Simulation summary

| compound | space group | theory | formation energy [eV per atom] |
|---|---|---|---|
| Ag₂Ni₃Mn₃FePdAs₂O₂₄P₄ | C2, No. 5 | r²SCAN | -1.72 |
| Cu₃Ge (copper germanide) | P6₃/mmc, No. 194 | r²SCAN | 0.09 |